Simulation summary

hydroxylated (-111) face of monoclinic-phase HfO2 bearing 2.3 terminal and 2.3 bridging OH groups per square nanometer, F atom (bonded to Ti; accepting an H bond from O; one of 2 alike) of intact adsorbed TiF4, at a coverage of 0.76/nm² by HSE06 ΔSCF on r2SCAN+rVV10 geometries (remark: not checked against measurements) → E_B(F 1s) − E_B(F 1s, F bonded to Ti in TiF4 gas) -3.06 eV